Calculated properties

We ran r2SCAN-D4/SMD//B3LYP-D4 on the wet-etch step in which aqueous HF2⁻ breaks the Si-H bond of the silicon model cluster Si(SiH3)3-H (4 additional explicit water molecules, 1 M etchant, associative mechanism) (remark: this method missed its lab check) and found that its Gibbs free energy of association of the separated reactants into the reactant complex at 25 °C is 30.3 kJ mol⁻¹, its ΔG_TS1 vs. isolated reactants (Si–F bond making plus 2 H transfers, T = 25 °C) is 68.5 kJ mol⁻¹, its Gibbs free energy of the intermediate (adduct) relative to the separated reactants at 25 °C is 64.7 kJ mol⁻¹, its ΔG(separated reactants → TS2) for Si–H bond cleavage with transfer of H at 25 °C is 82.7 kJ mol⁻¹ and its Gibbs free energy of the product complex relative to the separated reactants at 25 °C is -20.4 kJ mol⁻¹.
We ran HSE06-D3//r2SCAN+rVV10 on HCOOH on a suspended single layer of WS2 (coverage 0.72 × 10¹⁴ cm⁻², molecular state) (remark: not checked against measurements) and found that its binding energy to the surface (negative if bound) is -0.30 eV.
When a Sc substitutional on C in orthorhombic Si2CN4 (No. 41) is calculated with HSE06 (remark: less sure for a partly filled d or f shell; the host's gap may be too narrow; not checked against measurements), the (2+/3+) triple donor level above the valence band is 1.35 eV, the (2+/3+) triple donor level below the conduction band is 4.43 eV, the (-/0) acceptor level above the valence band is 2.68 eV and the (-/0) acceptor level below the conduction band is 3.11 eV.
When S on C's site at the threading edge (a-type) dislocation in SiC (P63mc) (4H polytype, Burgers vector 1/3⟨11-20⟩, line along [0001], glide plane (1-100), lowest core structure found, one defect per 10.1 Å of line) is calculated with HSE06 on r2SCAN geometries (remark: the same calculation in r2SCAN missed its lab check in Si; may not be converged with the cell's size; a better reconstructed core would probably bind less), the segregation energy from the bulk (charge state +2) to the dislocation core (charge state 0), Fermi level at mid-gap, sign chosen so that positive means attraction is 4.24 eV, the Eb to the dislocation (q = +2, Eb > 0 attractive) is 3.26 eV, the Eb to the dislocation (q = +1, Eb > 0 attractive) is 5.00 eV and the Eb to the dislocation (q = 0, Eb > 0 attractive) is 6.47 eV.
When an O atom (bonded to 1 Si at 1.61 Å and 2 Hf at 2.11 to 2.26 Å; 0.4 Å into the amorphous SiO2 from the SiO2/HfO2 interface nearest the channel's lower face) in a stack of HfO2/SiO2 bilayer on (001)-oriented Si0.5Ge0.5 epitaxially strained to the Si lattice is calculated with PBEsol ΔSCF on HSE06 geometries (remark: atoms' shifts narrowly missed their lab check; one small model of the interface; the alloy is an ordered stand-in), the O 1s BE shift (vs. mean line inside the a-SiO2 on top of the channel) is -0.40 eV, the initial-state O 1s CLS vs. the mean line inside a-SiO2 on the upper channel face is 0.23 eV and the O 1s CLS, final-state part (ref. mean line inside a-SiO2 on top channel face) is -0.63 eV.
When one H2 molecule on free-standing monolayer 1H-MoSe2 with a vacancy of one Mo and three of its Se neighbours (cut from the upper face) (dissociated and chemisorbed) is calculated with HSE06-D3(BJ) on r2SCAN+rVV10 geometries (remark: the defect has reconstructed, with an atom moved to another site; one such state, which may not be the lowest), the computed occupied–unoccupied gap at the Brillouin-zone centre (77-atom periodic sheet) is 0.79 eV.
We ran HSE06 on a La substitutional on Zr paired with a C substitutional on O in monoclinic ZrO2 (charge-state-specific ground-state geometry) (remark: not checked against measurements) and found that its lowest eigenvalue of the elastic dipole tensor in charge state -1, with the Fermi level at the VBM (positive for lattice expansion) is 18.8 eV, its intermediate principal value of the elastic dipole tensor (positive = expansive) for charge state -1, Fermi level at the VBM is 21.2 eV and its largest principal value of the elastic dipole tensor in charge state -1 with the Fermi level at the VBM (positive for lattice expansion) is 29.6 eV.
When Al(C2H5)I adsorbed on Al/Cu-terminated η2-CuAl(001) (axes b < c < a) is calculated with rev-vdW-DF2, the smallest bond length between Al of the adsorbate and Cu of the surface is 2.48 Å, the d_min(Al_ads-Al_surf) is 2.74 Å, the smallest bond length between I of the adsorbate and Al of the surface is 2.74 Å, the d(Al–C) in the adsorbate is 1.99 Å, the d(C–H) in the adsorbate is 1.10 Å and the d_C–C of the adsorbed species is 1.53 Å.
We ran binary-encounter-Bethe (BEB) theory on G0W0 levels//ωB97X-D3(BJ) on gaseous Al(NCO)2 (name: bis(isocyanato)aluminium) (remark: not checked against measurements) and found that its total cross section for ionization by electron impact at 10 eV is 0.0959 Å², its total cross section for ionization by electron impact at 12 eV is 0.385 Å², its total cross section for ionization by electron impact at 15 eV is 1.47 Å², its total cross section for ionization by electron impact at 20 eV is 3.71 Å², its total cross section for ionization by electron impact at 30 eV is 7.39 Å² and its total cross section for ionization by electron impact at 50 eV is 10.8 Å².
When the loss of one H atom from adsorbed CH3CH2OH to the Ru(0001) surface, leaving CH2CH2OH* and H*, at a PF3 precoverage of 2.9 per nm² (1.02 nm² of surface per periodic cell) is calculated with harmonic transition-state theory on RPBE//rev-vdW-DF2 (remark: any barrier to entering the layer is left out), the log10 of the reactive uptake coefficient at 300 °C, excluding site blocking by the layer is -12.2.
We ran optB86b-vdW on r2SCAN geometries on a Sc substitutional on Si in cubic NiSi2 (No. 225) (remark: not checked against measurements) and found that its heat of solution of scandium (references: bulk Sc and bulk Si) is -0.74 eV.
We ran r2SCAN+rVV10 on the reaction Ga(CF3COO)3* → Ga vacancy + Ga(CF3COO)3(g) at a top Ga atom (originally bonded to 5 F) on GaF3(01-12) at its fivefold site (2.01 nm² cell) (remark: not checked against measurements; a state may be metastable) and found that its desorption energy of the volatile etch product is 4.95 eV.
When Ni impurity in hexagonal Ti (No. 194) is calculated with RPBE on r2SCAN geometries (remark: the same calculation in r2SCAN missed its lab check on differences between solutes; this route is in doubt), the equilibrium activation enthalpy of vacancy-assisted diffusion, with its most stable site as the zero of energy is 2.71 eV.
We ran r2SCAN on a Ga atom (bonded to 5 O; to 6 O without the defect; 2.36 Å from the defect) at an O vacancy (charge 0; the missing O was bonded to 1 In, 1 Ga and 2 Zn; nearest metals Zn at 1.7 Å, In at 1.7 Å, Zn at 1.8 Å, Ga at 2.4 Å and Ga at 3.6 Å) in amorphous In-Ga-Zn oxide (In:Ga:Zn = 1:4:1) (remark: not checked against measurements; a learned potential made the glass; with the core hole its sign may differ) and found that its initial-state Ga 1s binding energy relative to the average for gallium in the defect-free film is 0.61 eV and its initial-state Ga 1s core-level binding energy shift relative to the same atom in the defect-free structure is 0.26 eV.
When the reaction O(surface) + 2 HF(g) → 2 F(surface) + H2O(g) on initially pristine α-Al2O3(1-102) after substitution of 2 F for each of 0.8 O atoms per nm² (simulation cell with a 1.22 nm² cross-section parallel to the surface) is calculated with r2SCAN+rVV10 (remark: not checked against measurements), the ΔEr averaged over coverage from 0 to this value is -2.19 eV.
We ran DD-PBE0 on HSE06 geometries on a Si substitutional paired with a Mg substitutional in cubic C (No. 227) (charge -1, spin 1/2, about Cs symmetry, nucleus: C with 4 C at 1.51 to 1.55 Å, 4.41 Å from the atom with the most spin, mean of 2 alike) and found that its isotropic ¹³C hyperfine coupling constant is 13.7 MHz, its dipolar part of the ¹³C hyperfine interaction, (A∥ − A_iso)/2 is 1.06 MHz and its integrated spin magnetization in the atom's Voronoi volume is 0.012 electrons.
When InMe3 adsorbed on Si(111), with one OH on each top Si atom (coverage 0.87 × 10¹⁴ cm⁻², molecular state) is calculated with r2SCAN+rVV10 (remark: an idealized termination; at best metastable, as a reacted form is lower in r2SCAN+rVV10), the Q_Bader(adsorbate), net is 0.00 e and the adsorption-induced vacuum level shift is 0.37 eV.
We ran r2SCAN with half a core hole on an O atom (neighbours Ga at 1.87 Å (which has 4 O), Zn at 1.90 Å (3 O), Zn at 1.97 Å (4 O), Zn at 2.15 Å (4 O); 2.75 Å from the defect) at an O vacancy (charge +2; the missing O was bonded to 4 Zn; nearest metals Zn at 2.3 Å, Zn at 2.5 Å, Zn at 2.7 Å, Zn at 2.7 Å and Ga at 3.3 Å) in a-GaZnO (Ga:Zn = 1:1) (broadened by 1 eV, energy scale aligned to the experimental peak of ZnO) (remark: such values missed their lab check; a learned potential made the glass) and found that its E_peak (O K-edge XAS, peak 5 of 5) is 543.9 eV.
We ran r2SCAN+rVV10 on one Cd atom on free-standing monolayer 1T-PtSe2 with one Pt vacancy (where it lands from above) and found that its Bader charge of Cd is 0.37 e, its μ_Cd (Hirshfeld) is 0.00 μB, its total magnetisation is 0.0 μB and its d_min(Cd–Se) is 2.89 Å.
When the reaction Ti(N(CH3)2)3Cp(g) + 13 AlH(CH3)2(g) → Al3Ti(s) + Al(CH3)2Cp(g) + 9 Al(CH3)3(g) + 3 HCN(g) + 19/2 H2(g) is calculated with optB88-vdW//rev-vdW-DF2 (remark: this method missed its lab check, putting depositions too far uphill), the ZPE-uncorrected reaction energy (electronic energies only) is 0.94 eV, the thermodynamic driving force as ΔG of reaction at 200 °C, each gas at 1 bar is -4.42 eV, the thermodynamic driving force as ΔG of reaction at 300 °C, each gas at 1 bar is -5.38 eV and the thermodynamic driving force as ΔG of reaction at 400 °C, each gas at 1 bar is -6.35 eV.
We ran HISS on a Cr substitutional on Al in zinc-blende AlAs (total magnetic moment 3 μB for q = 0 and 4 μB for q = -1) (remark: such values missed their lab check) and found that its emission FWHM at 0 K for electron capture in charge state 0 is 0.15 eV and its PL band width W(0 K) for hole capture by the -1 state is 0.16 eV.
When the reactant complex of the gas-phase ligand exchange SiH2ClCH3 + Al(CH3)3 → SiH2(CH3)2 + Al(CH3)2Cl (singlet) is calculated with PBE0-D3(BJ)//ωB97X-D3(BJ) (remark: not checked against measurements), the H − H(separated reactants) at 298 K is -30.6 kJ mol⁻¹.
We ran RPBE on r2SCAN geometries on interstitially incorporated Li in amorphous W64B20N16 (initial guess: largest voids, structure relaxed, mean across sites) (remark: the same calculation in r2SCAN missed its lab check; a learned potential made the glass; the glass settled further at some sites; single hops understate the barrier to diffusion) and found that its lowest single-hop migration barrier is 2.01 eV and its insertion energy at the transition state of the easiest hop, with respect to bulk Li is 1.78 eV.
When the reactant complex of the gas-phase ligand exchange Ir(acac)(cod) + BCl3 → Ir(cod)Cl + BCl2OC(CH3)(CHC(CH3)(O)) (singlet; acac: acetylacetonate, cod: 1,5-cyclooctadiene) is calculated with ωB97X-D3(BJ), the B–O separation for the bond created by the reaction is 3.21 Å and the B-O Mayer bond order (bond formed by the reaction) is 0.00.
When antipolar o-HfO2 (Pbca) with 6.25% Na cation substitution compensated by 4.69% vacancies on the O sublattice (0 GPa, Hf30Na2O61 quasirandom supercell, single configuration) is calculated with r2SCAN+rVV10 (remark: not checked against measurements), the shortest axis of the pseudocubic unit cell is 4.990 Å, the median of the three pseudocubic lattice parameters is 5.096 Å and the pseudocubic long-axis length is 5.211 Å.
We ran r2SCAN ΔSCF on r2SCAN+rVV10 geometries on a surface Hf atom (bonded to 6 O, and to I of the adsorbate; 1.8 Å below the adsorbate-free surface's top heavy atom; one of 2 alike) beside intact adsorbed SiI4 on hydroxylated monoclinic HfO2(-111), with 2.3 terminal OH and 2.3 bridging OH per nm² (coverage 0.76 per nm²) (remark: its lab check passed, but had no case like this; partly dissociated, with a bond stretched by over 18%; its calibration, in a metal, may not carry over; at best metastable, as a reacted form is lower; less sure for a transition metal in a compound) and found that its Hf 4f7/2 binding energy (referenced to the vacuum level of the adsorbate-free surface, calibrated to one measured line) is 21.39 eV.
We ran r2SCAN on Cl at an interstitial site in amorphous In-Ga-Zn oxide (In:Ga:Zn = 2:1:2 at. ratio) (charge -1, as a chloride ion, with Cl bonded to Zn at 2.36 Å, Zn at 2.46 Å, In at 2.64 Å) (remark: a learned potential made the glass) and found that its highest harmonic wavenumber of the defect with the host atoms frozen is 266 cm^-1 and its net Bader charge of that chlorine atom is -0.66 e.
We ran optB86b-vdW on r2SCAN geometries on Be impurity in hexagonal WC (No. 187) (chemical potentials bounded by the elemental phases or spontaneous vacancy formation, competing compounds not considered) (remark: the same calculation in r2SCAN missed its lab check) and found that its W-rich equilibrium activation enthalpy of diffusion via V_C, with its most stable site as the zero of energy is 7.16 eV and its equilibrium activation energy for diffusion by the C vacancy mechanism, relative to its most stable site (C-rich limit) is 8.14 eV.
We ran LC-ωPBE-D3(BJ)/SMD//B3LYP-D4 on aqueous F⁻/NH4⁺ cleavage of the Ge–Ge bond in Ge(GeH3)2(OH)–GeH3, a cluster model for germanium (reactants plus 3 explicit H2O, preformed etchant complex conc. 1 M, associative mechanism, alt. to lowest path found) (remark: this method missed its lab check; rough, as a constrained structure stands in for a saddle; ωB97M-V's barriers for Ge and SiGe are far above those from measured etch rates) and found that its Gibbs free energy barrier at 25 °C (largest rise from the reactants or any preceding minimum) is 142.2 kJ mol⁻¹.
We ran HSE06 on a Tc substitutional on Ga in α-GaN (charge +2, spin 1, about C3v symmetry, nucleus: Ga with 4 N at 1.93 to 2.03 Å, 3.26 Å from the atom with the most spin, mean of 3 alike) and found that its ⁶⁹Ga quadrupole coupling constant is 27.1 MHz, its electric field gradient asymmetry parameter is 0.03, its integrated spin magnetization in the atom's Voronoi volume is 0.011 electrons, its spin-up minus spin-down s occupation in the atom's PAW sphere is 0.002 electrons, its integrated p spin density inside the atomic PAW sphere is 0.008 electrons and its Nd↑ − Nd↓ in the atom's PAW sphere is 0.002 electrons.
We ran r2SCAN+rVV10 on trimethylsilyl chloride adsorbed on the bare (100) surface of TiC (coverage 0.82 × 10¹⁴ cm⁻², molecular state) (remark: at best metastable, as a reacted form is lower in r2SCAN+rVV10) and found that its Q_Bader(adsorbate), net is -0.05 e and its Φ(with adsorbate) − Φ(without adsorbate) is -0.68 eV.
We ran ωB97M-V/SMD//B3LYP-D4 on the aqueous cleavage of the Ge-Si bond of Ge(SiH3)2(OH)-SiH3 (a cluster model of SiGe) by acid hydrolysis with H3O⁺ (3 further explicit waters, etchant at 1 mol/L, direct path with no adduct) (remark: this method missed its lab check; probably too high, as the hydronium must stay beside the bond; ωB97M-V's barriers for Ge and SiGe are far above those from measured etch rates) and found that its Gibbs free energy barrier at 25 °C (largest rise from the reactants or any preceding minimum) is 181.1 kJ mol⁻¹, its log10 of the per-bond transition state theory rate in s⁻¹ at 25 °C in 1 M etchant is -18.9 and its Eyring log(k2/M⁻¹ s⁻¹) per bond at 25 °C and infinite dilution is -18.9.